Calculations on the reaction GeCl3* + H* → GeCl2* + HCl(g) (elimination from an adsorbed fragment; the group's Cl leaves with the other site's H, and its Ge atom bonds to that site) at two bonded surface atoms (Ge-GeCl3 and Ge-H) on otherwise passivated Si(110):H surface (computational cell spanning 1.25 nm^2) with HSE06-D3(BJ)//r²SCAN+rVV10 with a CCSD(T) cluster correction (remark: not checked against measurements) yield a reaction energy ΔE with the products at infinite separation of 2.11 eV, a ΔE to the adsorbed products (before desorption) of 1.88 eV and a gaseous product desorption energy of 0.23 eV. With HISS, we obtain for a regular O atom (as a self-trapping site) near the interface of amorphous Al2O3 on amorphous InGa3Zn2O8 (within a-Al2O3, 1.9 Å beyond interface 2, first shell of 2 Al) (remark: one site in one model; the same calculation in HSE06 missed its lab check) a U_eff (q = +1) of -0.06 eV. Calculations on an O atom (bonded to 4 In; 2.94 Å from the defect) at an O vacancy (charge +2; the missing O was bonded to 4 In; nearest metals In at 2.3 Å, In at 2.7 Å, In at 2.7 Å, In at 2.9 Å and In at 3.5 Å) in amorphous In-Zn mixed oxide with a molar In-to-Zn ratio of 5:1 with LAK on r²SCAN geometries (remark: such values missed their lab check; a learned potential made the glass; includes a lasting rearrangement of the glass) yield a ¹⁷O QCC (C_Q) of 1.95 MHz. With r²SCAN ΔSCF, we obtain for Mg on In's site next to P on In's site in zinc-blende InP (space group F-43m) (charge -1, atom: P with 3 In at 2.52 to 2.53 Å, 2.3 Å from the defect) (remark: such values missed their lab check, which had only other elements; one k-point can split like atoms by about 0.3 eV) a P 2p XPS chemical shift relative to the defect-free host of -0.84 eV, a P 2p initial-state CLS vs. defect-free bulk of -0.83 eV and a final-state contribution to the P 2p core-level shift relative to the perfect crystal of -0.01 eV. Calculations on the aluminum-hydrogen pair (Al_Ti–H_i) in anatase (titania) (net charge +1, electron spin 1/2, roughly Cs local symmetry) with DD-PBE0 on HSE06 geometries (remark: a lower, rearranged state exists) yield a combined contribution of all aluminum atoms to the net spin magnetisation of -0.01 electrons, a combined contribution of all hydrogen atoms to the net spin magnetisation of 0.00 electrons, a combined contribution of all oxygen atoms to the net spin magnetisation of 1.05 electrons and a combined contribution of all titanium atoms to the net spin magnetisation of -0.04 electrons. With harmonic transition-state theory on optB88-vdW//rev-vdW-DF2, we obtain for the reaction Zn(C2H5)(acac)* → Zn(C2H5)* + acac* on Pt(111) (acac: acetylacetonate) (remark: the same calculation in rev-vdW-DF2 missed its lab check on barriers; a bond is so stretched that an adsorbate may be little more than its pieces; a pose with a barely broken bond is lower) a log10(k_1/s⁻¹), forward step, T = 200 °C of 8.6, a log10(k_1/s⁻¹), forward step, T = 300 °C of 9.6 and a log10(k_1/s⁻¹), forward step, T = 400 °C of 10.4. Calculations on a substitutional chromium impurity at the antimony site in stibnite antimony(III) sulfide (space group Pnma) (4c site, 5-fold coordinated by sulfur, average site–S distance 2.70 Å) with r²SCAN+rVV10 with HSE06 band edges (remark: a further charge may be stable; a charge may not be stable; the carriers may be the host's own; this method missed its lab check) yield a lower end of the stable charge-state range of -3 e. Calculations on an O vacancy near the interface of GeO2 on Ge(001) (5.1 Å into the amorphous GeO2 from interface 2, total charge 0, reaction: Ge-Ge + a free H atom → Ge• + H-Ge, or a bridge of H) with r²SCAN+rVV10 (remark: one path at one site in one model; a doubtful saddle; may include a change elsewhere in the stack; no saddle lies above both ends; not checked against measurements) yield a reverse barrier of 2.15 eV. Calculations on a Si atom (in H7NSi3; bonded to 2 H and N, and to N of the surface; one of 2 alike) of reacted trisilylamine (split into H7NSi3 (on N) and 2 × H (on Al)) on bare AlN(10-10) surface (surface coverage 1.08 nm⁻²) with r²SCAN+rVV10 (remark: other products may be lower) yield a shortest Si–H bond length of 1.47 angstrom, a distance from Si to its farthest bonded H neighbor of 1.58 angstrom, a r(Si-N) of 1.72 angstrom, a distance from adsorbate Si to the bonded surface N atom of 1.71 angstrom and a perpendicular height above the outermost heavy atom of the adsorbate-free substrate of 1.7 angstrom. Calculations on gaseous Rh(MeCp)(CO)2 (name: dicarbonyl(methylcyclopentadienyl)rhodium) with G0W0@ωB97X-D3(BJ)//ωB97X-D3(BJ) (remark: not checked against measurements) yield an E_B of occupied level 13 (numbered from the HOMO, degenerate levels grouped) of 15.7 eV, an E_B of occupied level 14 (numbered from the HOMO, degenerate levels grouped) of 15.9 eV, an E_B of occupied level 15 (numbered from the HOMO, degenerate levels grouped) of 17.1 eV, an E_B of occupied level 16 (numbered from the HOMO, degenerate levels grouped) of 18.0 eV, an E_B of occupied level 17 (numbered from the HOMO, degenerate levels grouped) of 18.4 eV and an E_B of occupied level 18 (numbered from the HOMO, degenerate levels grouped) of 18.5 eV. With DFT-HSE06, we obtain for a Si dangling bond (backed by three Si, a centre of the Pb family) near the interface of Si(110)/SiO2 system (0.9 Å into the Si from interface 1, total charge 0, reaction: Si• + HCl → Si-Cl + H) (remark: one path at one site in one model; not checked against measurements) an asymptotic reaction energy (separated reactants to separated products) of 0.83 eV. With rev-vdW-DF2, we obtain for HCHO adsorbed on Al/Cu-terminated η2-CuAl(001) (axes b < c < a) (remark: this method missed its lab check) a surface binding energy of the adsorbate, E_b (negative if bound) of -2.18 eV and a ΔE_form with CH4, H2O and H2 gases as the energy reference of 0.15 eV. Calculations on vacancy-assisted vanadium migration in niobium trialuminide (space group I4/mmm) (Al sublattice, paired with V_Al, rich limits at the elemental references or the onset of spontaneous vacancy formation, other compounds not considered) with DFT-r2SCAN (remark: this method missed its lab check; an upper bound; diffusion in real samples may be far faster) yield an activation energy of diffusion with equilibrium vacancies, Nb-rich of 2.90 eV and an activation energy of diffusion with equilibrium vacancies, Al-rich of 3.55 eV. With BEEF-vdW on rescaled rev-vdW-DF2 geometries, we obtain for the Si/Ti-terminated (131) surface of C54-type TiSi2 containing one Pt-on-Ti point defect 4.6 Å deep (indices refer to a cell with a < b < c) (remark: the same calculation in rev-vdW-DF2 missed its lab check on pure metals) a substitution energy of Pt for Ti relative to bulk Pt and bulk Ti of 0.93 eV. Calculations on the first transition state for cleavage of the Si-N bond in the silicon nitride cluster model Si(OH)3-NH2 by aqueous OH⁻ (6 further explicit waters, etchant at 1 mol/L, associative path; at this point: Si-O forms and 2 H transfers) with B3LYP-D4/C-PCM yield a Si–N distance to the leaving group of 1.920 angstrom, an imaginary-mode frequency ν_i (magnitude) of 175 cm^-1, a Si-O distance (forming bond) of 2.229 angstrom and an angle between the forming bond and the leaving-group bond of 172 deg. Calculations on V_Ga near the interface of pseudomorphic In0.5Ga0.5As on InP(001) (distance from interface 1 into In0.5Ga0.5As = 5.2 Å, 4 bonds to As) with TASK (remark: one site in one model; the defect moves or rebonds away from this site; a broken-symmetry spin state; the same calculation in HSE06 missed its lab check) yield a U_eff (q = -1) of 0.00 eV.